Simulation summary

We ran rev-vdW-DF2 on a sheet of MoReS2Se2 (space group Cm) (1 layer) (remark: doubtful) and found that its work function Φ is 4.93 eV.
When PdCoFe (space group I4mm) is calculated with DFT (PBE), the net magnetization is 1.63 Bohr magnetons per atom.
We ran DFT (PBEsol) on the (110) surface plane of Na2ClF (space group P4/mmm) (film 13.3 angstroms in thickness) and found that its γ_surf is 0.08 J/m².
We ran DFT (PBE) on the (11-20) surface of NaLaO2 (space group R-3m) (7.2 Å film) and found that its electron affinity χ is 1.33 eV.